## solid Ga2(NEt2)2(tBu)2Cl2, molecular crystal, space group P-1, 1 formula unit per primitive cell
rev-vdW-DF2 results
mean Ga-Cl bond length: 2.245 Å
mean Ga-C bond length: 2.006 Å
mean Ga-N bond length: 2.036 Å
shortest intermolecular H-H contact: 2.29 Å
shortest intermolecular Cl-H contact: 2.91 Å
shortest intermolecular Cl-C contact: 3.57 Å

## solid Ga(NH3)Cl3, molecular crystal, space group Pbca, 8 formula units per primitive cell, hypothetical packing copied from the Al analogue
rev-vdW-DF2 results
mean Ga-Cl bond length: 2.183 Å
mean Ga-N bond length: 1.990 Å
shortest intermolecular Cl-H contact: 2.43 Å
shortest intermolecular Cl-N contact: 3.34 Å
shortest intermolecular Cl-Cl contact: 3.55 Å
shortest intermolecular Ga-Cl contact: 4.24 Å